Simulation summary

PBE run on ordered Sn0.25Si0.25Ge0.5 in No. 156, +2% biaxial strain in the (0001) plane finished: DOS near E_F (about ±0.4 eV) = 0.109 states/eV per atom
PBEsol run on ordered Si1.5Ge0.5C in No. 119, (100)-oriented surface, slab thickness = 6.5 Å finished: electron work function = 4.54 eV
PBEsol run on tantalum diselenide (TaSe2), free-standing 2D crystal finished: electron work function = 5.43 eV
PBE+D3(BJ) run on Se2S7 in No. 1, As_Se defect (site 2 of 2), x_As = 25% finished: computed largest energy gap near the Fermi level = 0.734 eV, computed HOMO-LUMO gap = 0.258 eV
LDA run on Hf4TlSn2 intermetallic in No. 65 (remark: doubtful: it includes the strain energy of another functional's geometry) finished: mixing enthalpy with respect to P6/mmm Hf4Tl3 and P6/mmm Hf4Sn3 = -8.145 meV/atom
PBEsol run on tungsten mononitride (WN) in No. 194, (10-10)-oriented surface, slab thickness = 7.3 Å finished: average nearest-neighbor distance = 2.113 Å, film thickness t from the outermost nuclear positions = 6.207 Å, shortest nearest-neighbor distance = 2.098 Å
GFN1-xTB (tight binding) run on tungsten molybdenum sulfide (W2MoS6), free-standing 2D crystal finished: computed largest energy gap near the Fermi level = 1.840 eV, computed HOMO-LUMO gap = 1.840 eV
GFN1-xTB (tight binding) run on ordered AgBr0.75Cl0.25 in No. 221 finished: mean atomic volume = 24.4 A^3/atom
HSE06@PBE run on zinc-blende gallium arsenide in No. 216, (110)-oriented surface, slab thickness = 6.1 Å finished: computed band gap = 0.90 eV [measured: bulk GaAs (cubic, F-43m): band gap 1.42 eV (direct)]
PBE+U run on tetrairon nitride (Fe4N) in No. 221, O_N defect, x_O = 25% finished: DOS near E_F (about ±0.4 eV) = 0.463 states/eV per atom, spin polarization around the Fermi energy = -68.44 %, cell spin magnetic moment = 44.8 μ_B, largest atomic spin magnetic moment = 3.152 μ_B
rev-vdW-DF2 run on Ni2SbTe2 in P63/mmc, Mn substituting for Ni, 8.33% Mn finished: DOS near E_F (about ±0.4 eV) = 0.561 states/eV per atom, spin polarization around the Fermi energy = -2.64 %, cell spin magnetic moment = 2.822 μ_B, largest atomic spin magnetic moment = 2.822 μ_B
LDA run on monoclinic KO3Cl, (010)-oriented surface, slab thickness = 16.8 Å (remark: doubtful: it includes the strain energy of another functional's geometry) finished: surface formation energy = 0.25 J m-2